the reaction Ni(tmeda)Cl* → Ni(tmeda)* + Cl* on Si-terminated NiSi2(111), tmeda: tetramethylethylenediamine | rev-vdW-DF2 (remark: this method missed its lab check) | forward activation barrier from the adsorbed reactant: 0.26 eV
Ta(CH3)3Cl2* scission to Ta(CH2)(CH3)2Cl2* + H* on Al-terminated Al3Ta (110) precovered by 17.2 H nm⁻², supercell area of 1.4 nm² | RPBE//rev-vdW-DF2 (remark: the surface itself rearranges; the layer rearranges into a higher form than its reference, and a lower one may exist; the search may have missed a lower arrangement of the layer; may include a further rebuilding of the surface; a lower path may have been missed; the reactant is unbound in this method, so this means little) | forward activation barrier from the adsorbed reactant: 1.74 eV
reaction Al(CH3)3* → Al(CH3)2* + CH3* on Al/Sc-terminated Al3Sc(111) precovered with 2.5 (MeCp) per nm², supercell area of 2.03 nm² | rev-vdW-DF2 (remark: this method missed its lab check on clean surfaces' barriers; the surface itself rearranges; the layer rearranges into a higher form than its reference, and a lower one may exist; may include a further rebuilding of the surface) | forward activation barrier from the adsorbed reactant: 0.47 eV | E_TS − E(separately adsorbed products): 0.52 eV
reaction Ni(iPr-amd)2* → Ni(iPr-amd)* + iPr-amd* on Al/Ni-terminated NiAl(110) precovered with 7.3 CH3 per nm², 1.64 nm² cell, iPr-amd: N,N'-diisopropylacetamidinate | RPBE//rev-vdW-DF2 (remark: the barrier may be too high, as the path starts above the reactants' lowest state; only an estimate, as no saddle converged; the reactant is unbound in this method, so this means little) | forward activation barrier from the adsorbed reactant: 3.73 eV